{"formula": "Sr2N2H", "sg": "C2/c", "xc": "r2SCAN", "average distance d_avg from Sr to the 7 nearest atoms [Å]": 2.612}